crystal	symmetry	system	method	remark	substitution energy [eV]
Cu$_{6}$YO$_{8}$Cl	#225	Ni-on-Cu substitution, on 1 of 12 sublattice sites	r²SCAN	-	-0.6
CuSi$_{2}$P$_{3}$	#9	Se-on-P substitution (site 2 of 3), on 1 of 18 sublattice sites	r²SCAN	-	1.1
Bi$_{2}$ZnBa$_{2}$	#15	Sb-on-Zn substitution, on 1 of 6 sublattice sites	PET-OMat-S (machine-learned potential)	-	1.2
Pb$_{3}$S$_{2}$Te	#2	Sb-on-Te substitution, on 1 of 4 sublattice sites	PET-MAD-S 1.6 (machine-learned potential)	-	1.1
VTiNb$_{2}$O$_{8}$	#44	N-on-O substitution (site 1 of 4), on 1 of 24 sublattice sites	HSE06	doubtful: it includes the strain energy of another functional's geometry	2.9
Pd2Sb	Cc	Bi substituting for Sb (9-fold site), 1 in 12	r²SCAN	-	0.8
Co$_{3}$RuMn$_{4}$	#47	Cu-on-Co substitution (site 1 of 2), on 1 of 12 sublattice sites	r²SCAN	-	0.1
4H(b)-TaSe$_{2}$	-	N-on-Se substitution (site 1 of 2), on 1 of 24 sublattice sites	SCAN+rVV10	doubtful: it includes the strain energy of another functional's geometry	0.0
Ag$_{2}$CoSc$_{6}$	#38	Y-on-Sc substitution (site 2 of 4), on 1 of 18 sublattice sites	GGA-PBEsol	doubtful: it relaxed to a cell whose proportions differ from the given one's by over 8%	0.2
Al$_{9}$Co$_{2}$Sr	#191	Pt-on-Co substitution, on 1 of 4 sublattice sites	AM05	doubtful: it includes the strain energy of another functional's geometry	-0.3
2H-NbS$_{2}$	-	Ir-on-Nb substitution, on 1 of 8 sublattice sites	MACE-MPA-0 (machine-learned potential)	doubtful: it includes the strain energy of another functional's geometry	2.5
Hf3AuN	R-3m	P substituting for N, 1 in 7	N12	doubtful: it includes the strain energy of another functional's geometry	3.0
MoN	#194	Au-on-Mo substitution (site 2 of 2), on 1 of 16 sublattice sites	N12	doubtful: it includes the strain energy of another functional's geometry	5.7
Au$_{2}$Sr$_{3}$	#148	In-on-Au substitution, on 1 of 12 sublattice sites	r2SCAN+SOC	doubtful: it includes the strain energy of another functional's geometry	0.9
Pb$_{7}$STe$_{6}$	#12	Sn-on-Pb substitution (site 4 of 4), on 1 of 21 sublattice sites	PET-MAD-S 1.6 (machine-learned potential)	-	0.5
Ag2HgSnS2Te2	Fmm2	Cd substituting for Ag, 1 in 8	MACE-MPA-0+D3(BJ) (machine-learned potential)	-	-0.6
MoW$_{2}$Ge$_{3}$Si$_{3}$	#42	Ga-on-Si substitution (next to 1 Ge, 4 Mo, 4 Si and 1 W), on 1 of 12 sublattice sites	HSE06	-	0.6
Hf4SnC2Se	P-6m2	Br substituting for Se, 1 in 4	r2SCAN+SOC	doubtful: it includes the strain energy of another functional's geometry	1.4
W	-	substitutional Bi dopant, on 1 of 32 sublattice sites	PET-OMat-S (machine-learned potential)	-	3.9
In$_{6}$YLa	#123	Tl-on-In substitution (next to 8 In, 2 La and 2 Y), on 1 of 24 sublattice sites	vdW-DF3-opt2	doubtful: it includes the strain energy of another functional's geometry	0.2
Hg2Zn2SeTe3	Pm	I substituting for Se (site 1 of 2), 1 in 4	HSE06	doubtful: it includes the strain energy of another functional's geometry	0.9
Pd$_{2}$Mo	#139	Cu-on-Pd substitution, on 1 of 18 sublattice sites	MACE-MPA-0 (machine-learned potential)	-	0.4
CoTiSi$_{4}$	#166	Al-on-Si substitution (6-fold site), on 1 of 16 sublattice sites	optPBE-vdW	doubtful: it includes the strain energy of another functional's geometry	-0.3
C14 Be2W	P63/mmc	Cr substituting for W, 1 in 12	TM	doubtful: it includes the strain energy of another functional's geometry	0.5